{"formula": "rhombohedral La1 Nb3 O12 Sr3", "sg": "R3", "xc": "HSE06", "formation energy per atom [eV per atom]": -3.1}